Simulation summary

Compound; Space group; Method; Bulk modulus [GPa]
Ca3Au5; P-62m; r2SCAN; 68
NbMoPt4; No. 47; r2SCAN; 280
Sc2CF2; No. 164; r2SCAN+rVV10; 89
SrCa2AsN; P4/mmm; r2SCAN; 61
MnFe2Rh3; No. 123; r2SCAN; 196
LaSe2F; P-1; r2SCAN; 47
BaMg2PtAg; No. 107; r2SCAN; 50
Sr3AgN; No. 221; r2SCAN+rVV10; 42
Ca2ZrPt3Ge4; No. 115; r2SCAN; 111
HfFeBC; P4/nmm; r2SCAN; 231
CaLaSi; Pnma; r2SCAN; 49
Sr3ScV2O9; No. 164; r2SCAN+U; 175
Ca2RhPtZn; Imm2; r2SCAN; 85
Er7FeI12; R-3; r2SCAN+rVV10; 23
vacancy-ordered double perovskite K2TiCl6; No. 225; r2SCAN+rVV10; 21
Ir2CrAl; No. 139; r2SCAN; 251
La2SnO2S3; Pnma; r2SCAN; 69
Mg6Ir2Au; No. 164; r2SCAN; 89
Sr5O4; No. 87; r2SCAN; 68
Co2RuGa3; No. 123; r2SCAN; 181
Y2PtAuGa4; No. 38; r2SCAN; 112
Pd9Au2Sn; No. 123; r2SCAN; 174
TlBi2Cl7; No. 2; r2SCAN+rVV10; 20
La7Sb; No. 225; r2SCAN; 33